Computed values

crystal  symmetry  functional  result
IrCa6Ba2  Fm-3m, cubic  r²SCAN  mean Bader charge on barium atoms 0.62 e; mean Bader charge on calcium atoms 0.43 e; mean Bader charge on iridium atoms -3.84 e
TiYGe  P4/nmm, tetragonal  r²SCAN  mean Bader charge on yttrium atoms 1.52 e; mean Bader charge on titanium atoms 0.76 e; mean Bader charge on germanium atoms -2.28 e
WLaBa2O6  C2/m, monoclinic  r2SCAN+U  mean Bader charge on barium atoms 1.58 e; mean Bader charge on lanthanum atoms 2.08 e; mean Bader charge on tungsten atoms 2.87 e; mean Bader charge on oxygen atoms -1.35 e
Nb3Ti3Si2  R32, rhombohedral  r²SCAN  mean Bader charge on titanium atoms 1.01 e; mean Bader charge on niobium atoms 0.04 e; mean Bader charge on silicon atoms -1.58 e
4H-SnSe2  P63mc  r2SCAN+rVV10  mean Bader charge on tin atoms 1.37 e; mean Bader charge on selenium atoms -0.68 e
Cu3Er3Sb4  I-43d, cubic  r²SCAN  mean Bader charge on erbium atoms 1.65 e; mean Bader charge on copper atoms -0.50 e; mean Bader charge on antimony atoms -0.86 e
In2O3  Pbca  r²SCAN  mean Bader charge on indium atoms 1.95 e; mean Bader charge on oxygen atoms -1.30 e
ZnPdTm  Pnma, orthorhombic  r²SCAN  mean Bader charge on thulium atoms 1.60 e; mean Bader charge on palladium atoms -1.43 e; mean Bader charge on zinc atoms -0.17 e